formula	symmetry	method	atomic volume [Å^3/atom]
Ga12 Re1 Tb4	Im-3m	r²SCAN	18.6
Ca2 Hf1 N4 Zr1	P2/m	r²SCAN	13.1
Na6Ca4(O2)(SO4)6	P1	r²SCAN	12.7
Bi2 Cs3 O12 Ta3	C2/m	r²SCAN+rVV10	19.8
Ca6La14BeSn7O42	P1	HSE	14.2
K47Mg8Hg2I63	Pmm2	r²SCAN+rVV10	44.5
Ga6 In9 K2 O24 Tl1	C2/m	r²SCAN	12.5
LaAc3O6	P-3m1	HSE	17.8
Cu2 O3 Ti1	Fd-3m	HSE	12.8
Co6 Mo1 Ni3 Ti2	R3m	r²SCAN	11.4
Co1 Si4	P4/mmm	r²SCAN	14.0
Li3Ag2Al3Se6Br2	I-43m	r²SCAN+rVV10	24.1